[DFT (r2SCAN)] Cs2K3IrO6 [C2/m]: theoretical lowest direct bandgap = 0.21 eV
[DFT (r2SCAN)] Ag2Au3Ge [P21/m]: Bader volume averaged over Ag sites = 16.0 Å3, Bader volume averaged over Au sites = 19.6 Å3, Bader volume averaged over Ge sites = 14.9 Å3
[DFT (r2SCAN)] Ti3ZnO [Cmcm]: Bader volume averaged over Ti sites = 12.1 Å3, Bader volume averaged over Zn sites = 20.9 Å3, Bader volume averaged over O sites = 9.8 Å3
[DFT (r2SCAN)] GdMgIn [P-62m, No. 189]: Bader volume averaged over Gd sites = 22.1 Å3, Bader volume averaged over Mg sites = 9.0 Å3, Bader volume averaged over In sites = 46.8 Å3
[r²SCAN+rVV10] Hg3USe2Cl6 [C2/m, No. 12]: heat of formation = -1.2 eV atom⁻¹
[DFT (r2SCAN)] Sc3Ni4Ge2Si2 [Immm, No. 71]: absorptive part of the interband relative permittivity at 0.5 eV = 28, absorptive part of the interband relative permittivity at 0.75 eV = 22, absorptive part of the interband relative permittivity at 1 eV = 25, absorptive part of the interband relative permittivity at 1.25 eV = 27, absorptive part of the interband relative permittivity at 1.5 eV = 26, absorptive part of the interband relative permittivity at 2 eV = 21
[r²SCAN+rVV10] C12H15NOS [P-1, No. 2]: hole mass 7° off [111] = 3.0 mₑ, hole mass 13° off [10−1] = 16 mₑ, hole mass 11° off [1−10] = 44 mₑ
[DFT (r2SCAN)] Ca2RuO4 [I4/mmm]: heat of formation = -2.3 eV atom⁻¹